Computed values

crystal	space group	case	theory	remark	result
rhombohedral Zr5Sn2C3	R-3m	-	optB86b-vdW	-	DOS within ~0.2 eV of EF 0.293 states/eV per atom
trigonal Cr2PdTe6	P-31m	-0.5% uniaxial deformation along [11-20]	rev-vdW-DF2	-	cell parameter a 6.731 Å; c 5.799 Å; volumetric mass density 7.148 g/cm3; mean NN distance 2.684 Å; shortest Cr–neighbor distance in the first coordination shell 2.678 Å; longest center-to-vertex distance in the Cr coordination polyhedron 2.680 Å
rhombohedral Ga4Al3SbAs6	R3m	-	SevenNet-l3i5+D3(BJ) (machine-learned potential)	-	volume 23.8 Å^3/atom
trigonal In4NP2Sb	P3m1	P3m1 ordered phase, 10% dissimilar pairs	MS-PBEl	doubtful: it includes the strain energy of another functional's geometry	ΔHf 0.09 eV per atom
tetragonal FePdAl2	P4/mmm	at the lattice parameters of FeNiAl2	HSE06	-	DOS within ~0.2 eV of EF 0.156 states/eV per atom; mean magnitude of the group velocity on the Fermi surface 8.441 10⁵ m/s
tetragonal Cr3Rh4	I4/mmm	ε_biax = -3% in the (001) plane	PBEsol	-	volume 12.2 Å^3/atom
trigonal MnCo3Al2	P-3m1	+3% uniaxial deformation along [0001], cell otherwise fixed	AM05	-	magnetic moment per atom 0.69 μB per atom
orthorhombic BaLa2O4	Cmcm	-0.75% uniaxial deformation along [100]	vdW-DF2	-	hole effective mass (harmonic mean over directions) 1.849 mₑ
rhombohedral WTa4C5	R3m	-	PET-OMAD-S (machine-learned potential)	doubtful: it relaxed to a cell whose proportions differ from the given one's by over 8%	volume 12.6 Å^3/atom
tetragonal PtZn3	I4/mmm	-	HSE06	-	DOS within ~0.2 eV of EF 0.183 states/eV per atom; mean magnitude of the group velocity on the Fermi surface 11.68 10⁵ m/s; isotropic shear modulus μ (Hill approximation) 56.69 GPa; Young's modulus (Voigt–Reuss–Hill average) 149.5 GPa; elastic constant C11 180.0 GPa; elastic constant C12 142.2 GPa
monoclinic Ta2IrAl5	C2/m	-	HSE06	-	Debye temperature ΘD from the average sound velocity 346.0 K
monoclinic HgCN2	P21/c	at 4 gigapascals	HSE06	-	computed Eg 2.98 eV
tetragonal La3Ni2S6	I4/mmm	ε_biax = +1.2% in the (001) plane	optB86b-vdW	-	DOS within ~0.4 eV of EF 0.638 states/eV per atom
orthorhombic Hf3Zr2MnGaSb2	Amm2	spin-polarized, FM	r2SCAN	-	magnetic moment per atom 0.38 μB per atom
tetragonal In2AlAs3	I4/mmm	-	r2SCAN+rVV10	-	volume 21.2 Å^3/atom
trigonal VSn4S6Se4	P3m1	-	r2SCAN+rVV10	-	DOS within ~0.4 eV of EF 0.205 states/eV per atom; spin polarization ratio near the Fermi energy 70.60 %; highest spin moment of any atom 1.622 μB
rhombohedral InGa2BAs4	R3m	-	r2SCAN	-	ΔHf -0.14 eV per atom
tetragonal FeCo15Ni4	P4/mmm	at 2.5 gigapascals	r2SCAN	-	volume 10.6 Å^3/atom
Ta4Fe2NiPtSn4	I-4	-	MACE-MPA-0 (machine-learned potential)	without LO-TO splitting	ω_max(Γ) 256 cm⁻¹
cubic FeIr3	Pm-3m	-	HSE03	-	DOS within ~0.2 eV of EF 0.633 states/eV per atom; spin polarization ratio near the Fermi energy 16.33 %; highest spin moment of any atom 3.550 μB
monoclinic PtZn2Ag2	Cm	-	AM05	-	DOS within ~0.2 eV of EF 0.235 states/eV per atom
tetragonal InGa6P7	I-4m2	ε_biax = +2% in the (110) plane	r2SCAN	-	average electron effective mass 0.31 mₑ
IrPtNi2Al4	I4mm	-	SCAN	-	DOS within ~0.2 eV of EF 0.431 states/eV per atom
monoclinic Hf2NiSi2	C2/m	ε_biax = +1.2% in the (001) plane	HSE06	-	computed Eg 0.00 eV